DFT results

isolated H⁰–Ti⁰ atom pair, lowest electronic state found, relative to the separate atoms
functional: scalar-relativistic CCSD(T)
remark: not checked against measurements
interatomic potential at 0.05 Å: 4497.4 eV
interatomic potential at 0.07 Å: 2869.7 eV
interatomic potential at 0.1 Å: 1712.5 eV
interatomic potential at 0.125 Å: 1214.0 eV
interatomic potential at 0.15 Å: 907.2 eV
interatomic potential at 0.2 Å: 560.9 eV

isolated C⁰–Cd⁰ atom pair, lowest electronic state found, relative to the separate atoms
functional: scalar-relativistic CCSD(T)
remark: not checked against measurements
interatomic potential at 0.15 Å: 9487.5 eV
interatomic potential at 0.2 Å: 5578.7 eV
interatomic potential at 0.25 Å: 3499.1 eV
interatomic potential at 0.3 Å: 2290.7 eV
interatomic potential at 0.35 Å: 1566.0 eV
interatomic potential at 0.4 Å: 1115.7 eV

isolated O⁰–Ge⁰ atom pair, lowest electronic state found, relative to the separate atoms
functional: scalar-relativistic Hartree-Fock
remark: not checked against measurements
interatomic potential at 1 Å: 34.66 eV
interatomic potential at 1.1 Å: 17.30 eV
interatomic potential at 1.2 Å: 7.084 eV
interatomic potential at 1.3 Å: 1.356 eV
interatomic potential at 1.4 Å: -1.607 eV

isolated Si⁰–Cd⁰ atom pair, lowest electronic state found, relative to the separate atoms
functional: scalar-relativistic LDA
remark: not checked against measurements
interatomic potential at 1.8 Å: 2.299 eV
interatomic potential at 2 Å: -0.011 eV
interatomic potential at 2.2 Å: -0.963 eV
interatomic potential at 2.4 Å: -1.246 eV

an isolated pair of neutral Rh and La atoms, lowest electronic state found, relative to the separate atoms
functional: scalar-relativistic Hartree-Fock
remark: not checked against measurements
interatomic potential at 0.8 Å: 685.5 eV
interatomic potential at 0.9 Å: 430.6 eV
interatomic potential at 1 Å: 266.1 eV
interatomic potential at 1.1 Å: 163.0 eV
interatomic potential at 1.2 Å: 99.70 eV
interatomic potential at 1.3 Å: 60.77 eV

an isolated pair of neutral Zn and Xe atoms, lowest electronic state found, relative to the separate atoms
functional: scalar-relativistic Hartree-Fock
remark: not checked against measurements
interatomic potential at 2.2 Å: 3.532 eV
interatomic potential at 2.4 Å: 2.226 eV
interatomic potential at 2.6 Å: 1.438 eV
interatomic potential at 2.8 Å: 0.940 eV
interatomic potential at 3 Å: 0.614 eV
interatomic potential at 3.25 Å: 0.359 eV

isolated He⁰–Au⁰ atom pair, lowest electronic state found, relative to the separate atoms
functional: scalar-relativistic CCSD(T)
remark: not checked against measurements
interatomic potential at 0.1 Å: 9627.8 eV
interatomic potential at 0.125 Å: 6558.5 eV
interatomic potential at 0.15 Å: 4664.7 eV
interatomic potential at 0.2 Å: 2581.3 eV
interatomic potential at 0.25 Å: 1580.3 eV
interatomic potential at 0.3 Å: 1041.3 eV

isolated Zn⁰–Bi⁰ atom pair, lowest electronic state found, relative to the separate atoms
functional: scalar-relativistic ωB97M-V
remark: not checked against measurements
interatomic potential at 0.8 Å: 547.0 eV
interatomic potential at 0.9 Å: 338.4 eV
interatomic potential at 1 Å: 211.0 eV